compound; space group; case; functional; remark; energy of substitution [eV]
Ge2Sb2SeTe4; Cm; Cd substituting for Sb (next to 2 Se and 4 Te), 1 in 8; r2SCAN+rVV10; -; -0.58
1T-SnSe2; P-3m1; B substituting for Sn, 1 in 9; HSE06+D3(BJ); doubtful: it includes the strain energy of another functional's geometry; 3.01
TiSn3S6Se2; R-3m; tellurium substituting for selenium, 1 of 4 replaced; vdW-DF2; doubtful: it includes the strain energy of another functional's geometry; 0.39
MgNi4Ga3; R-3m; silicon substituting for gallium (8-fold site), 1 of 12 replaced; optPBE-vdW; -; -0.12
AlB2-type ZrB2; P6/mmm; cerium substituting for zirconium, 1 of 8 replaced; DFT-PBEsol; -; 2.80
ordered Mg3In0.5Al0.5; P4/mmm; manganese substituting for magnesium (next to 4 In and 8 Mg), 1 of 24 replaced; DFT-PBEsol; -; 0.99
SrCoGa5; P4/mmm; Al substituting for Ga (12-fold site), 1 in 20; vdW-DF3-opt1; doubtful: it includes the strain energy of another functional's geometry; 0.30
SrCa2ZnN; Pmmm; potassium substituting for strontium, 1 of 6 replaced; DFT-r2SCAN; -; 1.49